First-principles data

1. trigonal Zn6P3BrCl2 [P31m, No. 157]: PBE+D3(BJ) energy of formation -0.42 eV per atom
2. monoclinic InGaSnO5 [P2/m, No. 10]: DFT-PBE energy of formation -1.68 eV per atom
3. Cd4S3Se [C2/m]: DFT-PBE energy of formation -0.49 eV per atom
4. GdYN2 [P4/mmm]: LAK (remark: doubtful: it includes the strain energy of another functional's geometry) energy of formation -1.76 eV per atom
5. orthorhombic Sn2GeSi [Pmm2, No. 25]: DFT-PBEsol energy of formation 0.11 eV per atom
6. rhombohedral MgZnTe2 [R-3m, No. 166]: DFT (LDA) energy of formation -0.44 eV per atom
7. hexagonal La7Ni3 [P63mc, No. 186]: DFT (LDA) (remark: doubtful: it includes the strain energy of another functional's geometry) energy of formation -0.17 eV per atom
8. Ge2C3 [R-3m]: DFT-r2SCAN (remark: doubtful: it includes the strain energy of another functional's geometry) energy of formation 0.75 eV per atom